DFT results

compound	space group	theory	result
rhombohedral ZnRhSr$_2$	R3m	r2SCAN+rVV10	ρ 4.48 g cm⁻³; formation energy with respect to competing phases -43 meV atom⁻¹; energy of cohesion 3.19 eV/atom; D(E$_F$) 0.79 per eV per atom
monoclinic Ag$_4$Sr$_3$Ba	Pm	DFT (r2SCAN)	ρ 5.27 g cm⁻³; formation energy with respect to competing phases 4 meV atom⁻¹; energy of cohesion 2.64 eV/atom; D(E$_F$) 0.56 per eV per atom
Ba8Rh7SbF40	P-1	DFT (r2SCAN)	ρ 5.52 g cm⁻³; formation energy with respect to competing phases 88 meV atom⁻¹; energy of cohesion 4.51 eV/atom
Hg4ZnS5	R3m	r2SCAN+rVV10	ρ 7.03 g cm⁻³; formation energy with respect to competing phases 59 meV atom⁻¹; energy of cohesion 2.31 eV/atom